short-circuited TaC(111)/wz-Ga0.67Sc0.33N(0001)/TaC(111) heterostructure with each electrode terminated by its Ta plane, 8 cation planes thick, ordered alloy with zigzag chains of the rarer cation, rock-salt TaC strained to fit the film, abrupt single-domain model / PBEsol on r2SCAN+rVV10 geometries (remark: the same calculation in HSE06 missed its lab check; a band edge may be pinned at the Fermi level) / electron barrier (interface that the polarization points away from): 1.03 eV / electron barrier (interface that the polarization points toward): 0.26 eV / hole barrier (interface that the polarization points away from): 1.99 eV / hole barrier (interface that the polarization points toward): 2.76 eV